{"formula": "hexagonal Ru (ruthenium metal)", "sg": "P63/mmc", "case": "substitutional Ni solute on the Ru site at the (0001) growth fault (I1)", "xc": "DFT-r2SCAN", "remark": "not checked against measurements; the reference site may not be converged", "segregation energy (on the site nearest the fault plane, negative if bound) [eV]": -0.154}